Crystal  System  Functional  Remark  O 1s core-level shift (CLS) from the mean O binding energy in the pristine film [eV]
low-density amorphous InGaZnO4 (5.24 g/cm³)  O atom (neighbours Zn at 1.99 Å (which has 4 O), Zn at 2.08 Å (4 O), In at 2.10 Å (5 O), In at 2.19 Å (6 O)), defect-free, quenched sample 6  r²SCAN ΔSCF  not checked against measurements; a learned potential made the glass  -0.10